compound, space group, case, functional, Be–N nearest-neighbour bond length for charge +1 [Å], off-center displacement of Be (charge state +1) [Å], Be–N nearest-neighbour bond length for charge 0 [Å], off-center displacement of Be (charge state 0) [Å], Be–N nearest-neighbour bond length for charge -1 [Å], off-center displacement of Be (charge state -1) [Å]
h-boron nitride, "P63/mmc, no. 194", Be incorporated on the B sublattice, DD-RSH-CAM, 1.52, 0.36, 1.52, 0.06, 1.54, 0.00